Computed values

compound, symmetry, case, functional, remark, result
hydroxylated monoclinic HfO₂ (001) facet with 7.6 μ-OH groups per nm², -, "F atom (bonded to H, and to Hf of the surface; donating an H bond to O) of intact adsorbed HF, coverage 0.95 per nm²", r²SCAN ΔSCF on r²SCAN+rVV10 geometries, "not checked against measurements; at best metastable, as a reacted form is lower", F 1s core-electron binding energy shift (ΔCEBE) relative to F bound to H in an isolated HF molecule -2.99 eV; initial-state contribution to the F 1s core-level shift relative to F bonded to H in gas-phase HF -0.09 eV; final-state contribution to the F 1s core-level shift relative to F bonded to H in gas-phase HF -2.90 eV
Si-terminated bare CoSi₂(111) surface (outermost trilayer Si-Co-Si), -, "F atom (bonded to C; one of 6 alike) of intact adsorbed hexafluoroacetylacetone (enol), coverage 0.91 per nm²", RPBE ΔSCF on r²SCAN+rVV10 geometries, not checked against measurements, "core-level F 1s binding-energy shift (relative to F bonded to C in gaseous Hhfac, a mean over 6 such atoms, after adding the adsorbate-free surface's work function) -2.14 eV"
bare (0001) β-Si₃N₄, -, "F atom (bonded to Si of the surface; one of 3 alike) of reacted ClF3 (split into Cl (on N) and 3 × F (on Si)), coverage 0.67 per nm²", PBEsol ΔSCF on r²SCAN+rVV10 geometries, "not checked against measurements; the surface is metastable, as it has a lower form; other products may be lower", F 1s core-level shift vs. the mean of the 3 F atoms bonded to Cl in gas-phase ClF₃ -2.02 eV
monoclinic ZrO2, P21/c, "La on Zr's site next to interstitial F, charge -2, atom: F with 3 Zr at 2.25 to 2.81 Å, 8 O at 2.38 to 2.87 Å and 1 La at 2.48 Å, part of the defect", HSE06 ΔSCF on r²SCAN geometries, "such values missed their lab check, which had only other elements", F 1s binding energy minus that of fluorine substituting for oxygen in charge state +1 -1.95 eV
α-cristobalite SiO₂(101) surface with 4.9 Si-CH₃ groups per nm², -, "F atom (in C4F6; bonded to C; F-C 1.31 Å; one of 3 alike) of reacted hexafluorobutadiene (turned into C5H3F6 (with CH3 from the slab, on Si)), coverage 0.61 per nm²", r²SCAN ΔSCF on r²SCAN+rVV10 geometries, not checked against measurements; other products may be lower, "F 1s core-level shift vs. the mean of the 6 F atoms bonded to C in gas-phase C₄F₆ -1.06 eV; ΔBE_i(F 1s) vs. gas-phase C₄F₆ (F bonded to C), mean over 6 such atoms -0.33 eV; final-state component of the F 1s core-level shift (CLS) vs. F bonded to C in gas-phase C₄F₆, mean of 6 such atoms -0.73 eV"
wurtzite beryllium monoxide, -, "F replacing O, charge -1, atom: F with 3 Be at 1.49 to 1.77 Å, part of the defect", PBEsol ΔSCF on r²SCAN geometries, "such values missed their lab check, which had only other elements", F 1s binding energy minus that of fluorine substituting for oxygen in charge state +1 -3.22 eV
bare anatase TiO2(101), -, "F atom (bonded to 2 Ti of the surface) of reacted NF3 (split into NO (with O from the slab, with no bond to the surface) and 3 × F (on Ti)), coverage 0.86 per nm²", HSE06 ΔSCF on r²SCAN+rVV10 geometries, not checked against measurements; other products may be lower, F 1s core-electron binding energy shift (ΔCEBE) relative to F bound to N in an isolated NF₃ molecule -4.28 eV
"Si(100)-(2×1), with one H on each dimer atom", -, "F atom (bonded to Si of the surface; one of 3 alike) of reacted ClF3 (split into Cl (on Si) and 3 × F (on Si)), coverage 0.85 per nm²", HSE06 ΔSCF on r²SCAN+rVV10 geometries, not checked against measurements; other products may be lower, F 1s core-level shift vs. the mean of the 3 F atoms bonded to Cl in gas-phase ClF₃ -2.52 eV
HfZrO4, Pc, "F on O's site next to Ti on Hf's site, polar orthorhombic phase, Hf and Zr in alternate (001) planes, charge +1, on the O site with 2 Hf at 2.04 to 2.13 Å and 1 Zr at 2.17 Å, atom: F with 1 Hf at 2.11 Å, 1 Zr at 2.27 Å, 1 Ti at 2.34 Å and 5 O at 2.45 to 2.71 Å, part of the defect", r²SCAN ΔSCF, "such values missed their lab check, which had only other elements", F 1s binding energy minus that of fluorine substituting for oxygen in charge state +1 -0.37 eV; initial-state contribution to the F 1s core-level shift relative to substitutional F on the O site in charge state +1 -0.31 eV; core-hole screening contribution to the F 1s binding-energy shift with respect to substitutional F_O with charge +1 -0.06 eV
"amorphous Si₂N₂O with surface densities of 1.7 NH₂, 3.4 OH and 3.4 NH per nm²", -, "F atom (bonded to C; one of 6 alike) of intact adsorbed hexafluoroacetylacetone (enol), coverage 0.85 per nm²", PBEsol ΔSCF on r²SCAN+rVV10 geometries, "not checked against measurements; one small patch, and a learned potential made the glass; the surface is metastable, as it has a lower form; at best metastable, as a reacted form is lower", "F 1s binding energy shift with respect to F bonded to C in Hhfac vapor, average of 6 like atoms -1.31 eV"
bare (010) β-Ga₂O₃, -, "F atom (in F4Mo; bonded to Mo; F-Mo 1.83 Å) of reacted MoF6 (split into F4Mo (on Ga and O) and 2 × F (on Ga)), coverage 0.73 per nm²", PBEsol ΔSCF on r²SCAN+rVV10 geometries, "not checked against measurements; the surface is metastable, as it has a lower form; other products may be lower; less sure, as electrons probably drifted into a level that the hole pulls down", F 1s core-electron binding energy shift (ΔCEBE) relative to F bound to Mo in an isolated MoF₆ molecule -2.20 eV
bare hexagonal La2O3(0001), -, "F atom (in F4S; bonded to S; F-S 1.63 Å) of reacted SF6 (split into F4S (on La) and 2 × F (on La)), coverage 0.83 per nm²", PBEsol ΔSCF on r²SCAN+rVV10 geometries, "not checked against measurements; other products may be lower; a little less sure, as it converged slowly", F 1s core-electron binding energy shift (ΔCEBE) relative to F bound to S in an isolated SF₆ molecule -3.17 eV
pristine Co(0001), -, "F atom (bonded to Hf; one of 2 alike) of intact adsorbed HfF4, coverage 1.19 per nm²", r²SCAN ΔSCF on r²SCAN+rVV10 geometries, not checked against measurements, "ΔBE(F 1s) vs. F bonded to Hf in HfF₄(g) (adsorbate-free surface work function Φ added) -3.09 eV; F 1s BE shift, initial-state part (adsorbate-free surface WF added, reference: F bonded to Hf in gas-phase HfF₄) -0.78 eV; F 1s BE shift due to final-state effects, referenced to F bound to Hf in HfF₄ vapor (WF of the adsorbate-free surface added to the BE) -2.31 eV"
pristine Ir(111), -, "F atom (in F5W; bonded to W, and to Ir of the surface; one of 2 alike) of the adsorbed product of the step WF6 → WF5* + F*, coverage 0.98 per nm²", PBEsol ΔSCF on r²SCAN+rVV10 geometries, not checked against measurements; the product may have lower forms, ΔBE(F 1s) vs. F bonded to W in WF₆(g) (adsorbate-free surface work function Φ added) -3.70 eV
CaF2, Fm-3m, "Na on Ca's site next to interstitial F, charge 0, atom: F with 3 Ca at 2.30 to 2.32 Å, 1 Na at 2.50 Å and 1 F at 2.89 Å, 2.5 Å from the defect", PBEsol ΔSCF on r²SCAN geometries, "such values missed their lab check, which had only other elements", "E_B(F 1s) − E_B(F 1s, perfect crystal) -0.45 eV"
Si₀.₅Ge₀.₅(100)-(2×1) with the dangling bond of every dimer atom saturated by one H, -, "F atom (in F3S; bonded to S; F-S 1.75 Å; one of 2 alike) of reacted SF4 (split into F3S (on Ge) and F (on Si)), coverage 0.82 per nm²", HSE06 ΔSCF on r²SCAN+rVV10 geometries, not checked against measurements; one random arrangement of the alloy; other products may be lower, F 1s core-level shift vs. the mean of the 4 F atoms bonded to S in gas-phase SF₄ -5.28 eV
pristine Al(111), -, "F atom (bonded to Al of the surface; one of 2 alike) of reacted MoF6 (split into F4Mo (on Al) and 2 × F (on Al)), coverage 0.91 per nm²", r²SCAN ΔSCF on r²SCAN+rVV10 geometries, not checked against measurements; other products may be lower, "ΔBE(F 1s) vs. F bonded to Mo in MoF₆(g) (adsorbate-free surface work function Φ added) -5.38 eV; F 1s BE shift, initial-state part (adsorbate-free surface WF added, reference: F bonded to Mo in gas-phase MoF₆) -3.57 eV; F 1s BE shift due to final-state effects, referenced to F bound to Mo in MoF₆ vapor (WF of the adsorbate-free surface added to the BE) -1.81 eV"
gaseous aluminium trifluoride (AlF3), -, "F atom (bonded to Al; one of 3 alike), isolated molecule", CCSD(T) with a fixed core hole on r²SCAN+rVV10 geometries, "its lab check passed, but lacked some of these elements", F 1s core-electron binding energy shift (ΔCEBE) relative to F bound to H in an isolated HF molecule -1.15 eV
Ru(0001)-(2×2) with 0.25 ML of O in hcp sites, -, "F atom (bonded to C) of intact adsorbed CH2F2, coverage 0.99 per nm²", r²SCAN ΔSCF on r²SCAN+rVV10 geometries, not checked against measurements, "ΔBE(F 1s) vs. F bonded to C in CH₂F₂(g) (adsorbate-free surface work function Φ added) -0.93 eV; F 1s BE shift, initial-state part (adsorbate-free surface WF added, reference: F bonded to C in gas-phase CH₂F₂) 0.87 eV; F 1s BE shift due to final-state effects, referenced to F bound to C in CH₂F₂ vapor (WF of the adsorbate-free surface added to the BE) -1.80 eV"
pristine TiN(100), -, "F atom (bonded to Ti of the surface; one of 3 alike) of reacted SF4 (split into FS (on Ti) and 3 × F (on Ti)), coverage 0.86 per nm²", RPBE ΔSCF on r²SCAN+rVV10 geometries, not checked against measurements; other products may be lower, "ΔE_B(F 1s) + Φ(adsorbate-free surface), relative to the average over 4 F bonded to S in gaseous SF₄ -7.27 eV"
am-Al₂O₃ with a surface F concentration of 7.2 at./nm², -, "F atom (bonded to C; one of 6 alike) of intact adsorbed hexafluoroacetylacetone (enol), coverage 0.90 per nm²", HSE06 ΔSCF on r²SCAN+rVV10 geometries, "not checked against measurements; one small patch, and a learned potential made the glass; the surface is metastable, as it has a lower form", "F 1s binding energy shift with respect to F bonded to C in Hhfac vapor, average of 6 like atoms 0.24 eV"
2H-MoS2, P63/mmc, "F on S's site next to Nb on Mo's site, 2H polytype, at the measured lattice, charge 0, atom: F with 2 Mo at 2.21 Å, 1 Nb at 2.22 Å and 1 S at 2.82 Å, part of the defect", PBEsol ΔSCF on r²SCAN geometries, "such values missed their lab check, which had only other elements", F 1s binding energy minus that of fluorine substituting for sulfur in charge state -1 2.17 eV
bare MgO(100), -, "F atom (bonded to Cl, and to Mg of the surface; one of 2 alike) of intact adsorbed ClF3, coverage 0.71 per nm²", r²SCAN ΔSCF on r²SCAN+rVV10 geometries, "not checked against measurements; at best metastable, as a reacted form is lower; less sure, as electrons probably drifted into a level that the hole pulls down", "core-level F 1s binding-energy shift relative to F bonded to Cl in gaseous ClF₃, F-Cl 1.71 Å -3.33 eV; final-state (screening) part of the F 1s shift (relative to F bonded to Cl in gaseous ClF3, F-Cl 1.71 Å) -2.00 eV"
C-type scandium(III) oxide, -, "vacancy–F defect pair (v(Sc)–F(O)), charge -2, on the Sc site with 6 O at 2.12 Å, atom: F with 3 Sc at 2.11 to 2.24 Å and 2 O at 2.63 to 2.65 Å, part of the defect", PBEsol ΔSCF on r²SCAN geometries, "such values missed their lab check, which had only other elements", F 1s binding energy minus that of fluorine substituting for oxygen in charge state +1 -1.29 eV